Calculated properties

PBE0-D4//rev-vdW-DF2 gives gaseous KC3H9OSi in the saturated vapor over solid K4(OSiMe3)4 (molecular crystal, space group F-43c, 2 formula units per primitive cell) (remark: the same calculation in rev-vdW-DF2 missed its lab check on differences between like compounds; melting and decomposition are ignored; this method overstates metal-organics' vapor pressures, on average over tenfold) a vapor mole fraction yi at P_sat = 1 Torr of 1.1e-06.